Compound, Symmetry, Case, Method, Result
Cu3Au-type Pt₃Sn, -, "(311) face, 7.2 Å thick layer", r2SCAN+D3(BJ)-ATM+SOC, work function 4.98 eV
triclinic Y₄Hf₂ZrO₁₂, #1, -, DFT (r2SCAN), mixing enthalpy with respect to P1̄ Y₄Zr₃O₁₂ and P1̄ Y₄Hf₃O₁₂ -1.616 meV/atom